Calculations on orthorhombic HgI<sub>2</sub>NSb in Amm2, #38 with HSE06@PBE yield a calculated band gap of 2.07 eV.
With DFT-PBE, we obtain for hexagonal HgS (mercuric sulfide) in P6<sub>3</sub>mc, #186 (remark: doubtful) a formation energy of -0.19 eV/atom. As measured, HgS (α (cinnabar), P3121) has a formation enthalpy of -58.2 kJ/mol (298 K).